BLYP predicts that BaLiP [P63/mmc] has a theoretical minimum direct band gap of 1.140 eV.